Computed values

trigonal W3VS4Te4 [P3m1], substitutional Se impurity at the Te site (site 2 of 4), 1 of 16 replaced by HSE06+D3(BJ) (remark: doubtful: it includes the strain energy of another functional's geometry) => substitution energy -0.9 eV
Sn2Ge6S4Te3Se [Cm] by PET-OMat-S (machine-learned potential) => bulk modulus 33 GPa
cubic MoMn2Ga(110) surface [Fm-3m], film 8.2 angstroms in thickness by GGA-PBEsol => work function 4.8 eV
TiTa2Nb6 [C2/m], (001) surface, 5.0 Å film by r2SCAN meta-GGA => surface energy 2.7 J/m2
tetragonal AuInTe2 [I-42m] by DFT-LDA (remark: doubtful: it includes the strain energy of another functional's geometry) => formation energy -0.1 eV/atom
rhombohedral NaAlSnPbO6 [R3] by HSE06 hybrid DFT => formation energy -1.8 eV/atom
K3Na3Bi2 [P3m1], (11-20) surface, 11.3 Å film by r2SCAN+SOC (remark: doubtful: it includes the strain energy of another functional's geometry) => surface energy 0.3 J/m2
monoclinic Sc3Cu2Ga9 [C2/m], substitutional Zr impurity at the Sc site (next to 2 Cu and 10 Ga), 1 of 6 replaced by PET-OMat-S (machine-learned potential) => substitution energy 0.3 eV